Calculated properties

r²SCAN gives YScN2 (space group R-3m) a density of 5.17 g/cm³, an energy above competing phases of 59 meV/atom and a cohesive energy of 6.44 eV/atom.
r²SCAN+rVV10 gives the (100) surface of Sr3LaAsSe3 (space group I-43m, #217) an ionization energy of 4.17 eV.
GGA-PBEsol gives the (100) surface of KBaScWO6 (space group F-43m, #216) an ionization energy of 4.30 eV.
r²SCAN+rVV10 predicts that the (11-2) surface of molybdomenite (PbSeO3) has a surface energy of 0.41 J/m².
GGA-PBEsol gives Hf3Sn2C2 (space group P-3m1, #164) a magnetic moment of 0.00 μB per atom.
r²SCAN predicts that TiNb2C2 (space group C2/c, #15) has a surface energy of the lowest termination of the easiest face of 2.01 J/m² and a work function of the lowest termination of the easiest face of 3.84 eV.
r²SCAN gives the (110) surface of Zn8Ga3CrO8N4 (space group P1, #1) a surface energy of 1.21 J/m².
a search for surface states (r²SCAN) predicts that CdZnBe2O4 (space group Pc, #7) has a calculated semilocal surface band gap of 2.42 eV.
HSE06 predicts that Ca4Al6O12(O2) (space group Fmm2, #42) has a magnetic moment of 0.00 μB per atom.
r²SCAN gives V2W (space group I4/mmm, #139) a magnetic moment of 0.00 μB per atom.
r²SCAN predicts that the (1-20) surface of CsRbPbS3 (space group P-1, #2) has a surface energy of 0.13 J/m².
r²SCAN gives Al4C3 (space group R-3c) a magnetic moment of 0.00 μB per atom.
r²SCAN gives Na3TlY4Se2S6 (space group R-3m) a volume of 24.6 Å³ per atom.
HSE06 gives K8Na3GaAl4F24 (space group Pm-3m, #221) a calculated band gap with spin-orbit coupling of 5.42 eV.
HSE06 gives LuAlO3 (space group Pnma, #62) a calculated least direct gap of 7.72 eV and a calculated band gap with spin-orbit coupling of 7.69 eV.
r²SCAN+rVV10 predicts that the (103) surface of Cs2Cu2MgI6 (space group P21/m) has a surface energy of 0.21 J/m².